With r²SCAN, we obtain for a neutral Sr monovacancy (V_Sr) (site 2 of 4) in Sr6IrRh in Amm2 (24-atom cell) an average outward movement of the atoms coordinating the defect site of 0.234 Å and a largest atomic shift in the host crystal of 0.257 Å. With PET-OMAD-S (machine-learned potential), we obtain for the (11-20) face of BaCuZn2 in R-3m (6.4 Å film) a γ_surf of 0.72 J/m^2. Calculations on the (100) face of LaCu2P2 in I4/mmm (3.9 Å film) with r2SCAN+SOC yield a density of states within about 0.2 eV of the Fermi energy of 0.323 states/eV per atom. With MS-B86bl, we obtain for the (11-20) face of PbSn2Se2Te in P3m1 (4.3 Å film) (remark: doubtful: it includes the strain energy of another functional's geometry) a γ_surf of 0.11 J/m^2. Calculations on the (100) face of anti-ThCr2Si2-type Gd2BiO2 (7.7 Å film) with PBEsol yield a maximum spin magnetic moment on a single atom of 6.828 μ_B. Calculations on Sc8S4AsSe7 in C2 (far pair) with r2SCAN+SOC (remark: doubtful: it includes the strain energy of another functional's geometry) yield a pair interaction energy (negative = attractive) of -0.146 eV. Calculations on the (11-20) face of SrBeSbH in P3m1 (16.8 Å film) with PBEsol yield a CBM depth below vacuum of 3.30 eV. With HSE06, we obtain for Zn substituting for Pt (Zn_Pt) in SrPtGa3 in I4mm (1 in 5) a density of states within about 0.4 eV of the Fermi energy of 0.351 states/eV per atom. With r2SCAN+D3(BJ), we obtain for Ta2Sn3Se10 in P-1 a lattice parameter along the a axis of 3.683 Å, a b-axis length of 7.234 Å and a lattice parameter c of 14.41 Å. With GAM, we obtain for the (110) face of TiMnFeAl in F-43m (8.2 Å film) (remark: doubtful) a density of states within about 0.2 eV of the Fermi energy of 0.849 states/eV per atom, a spin polarization near the Fermi level of -16.08 % and a maximum spin magnetic moment on a single atom of 3.326 μ_B. With r2SCAN0, we obtain for neutral antisite Se on the Ga sublattice (Se_Ga) (site 4 of 4) in ordered GaSe0.75S0.25 in C2/m (32-atom cell) a calculated ε(lowest unoccupied) − ε(highest occupied) of 1.806 eV, a net spin magnetic moment per cell of 1 μ_B and a maximum spin magnetic moment on a single atom of 0.388 μ_B. Calculations on HfPd5In4 in P4/mmm with PET-OMat-S (machine-learned potential) yield a formation energy from the elements of -0.55 eV/atom. Calculations on Al substituting for Co (Al_Co) (next to 6 Co, 3 Cu and 3 Ni) in Co4NiCu in R3 (1 in 16) with HSE06 (remark: doubtful: the cell isn't fully relaxed) yield an energy of substitution of -1.19 eV. With r²SCAN, we obtain for V5Mo in Cmmm a density of states within about 0.4 eV of the Fermi energy of 1.324 states/eV per atom. With HISS, we obtain for Sc2Co3Si in P63/mmc a calculated energy band gap of 0.00 eV. With r2SCAN+SOC, we obtain for the (110) face of HfCu2In in Fm-3m (8.9 Å film) a density of states within about 0.2 eV of the Fermi energy of 0.424 states/eV per atom. Calculations on FeRhSe2 in P-4m2 with r2SCAN-L yield a calculated energy band gap of 0.00 eV. Calculations on Ti3Ni3GeSi2 in P-62m with PBEsol yield a wavenumber of the lowest-lying optical phonon at the Brillouin zone centre (negative if imaginary) of 126.3 1/cm. Calculations on As substituting for S (next to 2 Cu and 2 Fe) in CuFe2S3 in Pnma (1 in 12) with PBEsol (remark: doubtful: the run may have ended in a false, metastable or unconverged electronic or spin state) yield a density of states within about 0.4 eV of the Fermi energy of 0.698 states/eV per atom. Calculations on the (11-20) face of CaZn in R-3m (10.9 Å film) with PBEsol yield a γ_surf of 0.82 J/m^2. With MS-B86bl, we obtain for Fe substituting for In (Fe_In) (next to 2 In and 10 Sr) in Sr7In3O2 in P2/m (1 in 6) a density of states within about 0.4 eV of the Fermi energy of 0.470 states/eV per atom, a spin polarization near the Fermi level of -5.13 %, a net spin magnetic moment per cell of 3.495 μ_B and a maximum spin magnetic moment on a single atom of 2.983 μ_B. With HSE06, we obtain for Hf substituting for Sr (Hf_Sr) (8-fold site) in β-Sr2SiO4 in P21/c (1 in 8) (remark: doubtful: it includes the strain energy of another functional's geometry) an energy of substitution of 4.48 eV. Calculations on a neutral Pd monovacancy (V_Pd) in Pd2Au2AgCu2 in C2/m (28-atom cell, from the pure elements) with PBEsol yield a formation enthalpy of 1.24 eV. Calculations on the (100) face of Ba2Cu3O5 in Cmmm (7.9 Å film) with r²SCAN yield a density of states within about 0.2 eV of the Fermi energy of 0.745 states/eV per atom. With HSE03, we obtain for the (010) face of ordered Ga0.5Al0.5As0.5Sb0.5 in Cm (13.3 Å film) a density of states within about 0.2 eV of the Fermi energy of 0.297 states/eV per atom. With r2SCAN+rVV10, we obtain for TiNbNi in Ima2 an average volume per atom of 14.9 Å³/atom. With r2SCAN+rVV10, we obtain for neutral antisite Te on the Ta sublattice (Te_Ta) (6-fold site) in TaWS3Te in P1 (24-atom cell, from the pure elements) a formation enthalpy of 6.25 eV. Calculations on Sn substituting for Ge (Sn_Ge) (site 1 of 2) in Si4CGe3 in P-4m2 (1 in 12) with BEEF-vdW yield a density of states within about 0.4 eV of the Fermi energy of 0.100 states/eV per atom. Calculations on ZrFe2Zn20 in Fd-3m with SevenNet-0 (machine-learned potential) yield a v_L (polycrystal) of 4.250 km s⁻¹, an isotropic aggregate V_S of 1.874 km s⁻¹ and an elastic-constant Debye temperature T_D of 257.0 K. With SevenNet-0 (machine-learned potential), we obtain for the (10-10) surface of Sr2LaAg6 in P6/mmm (14.2 Å film) a γ_surf of 0.55 J/m^2. With MS-B86bl, we obtain for TiIr7 in Fm-3m a density of states within about 0.4 eV of the Fermi energy of 0.747 states/eV per atom. With MS2, we obtain for Cd3HgSeS3 in Amm2 a formation energy from the elements of -0.49 eV/atom.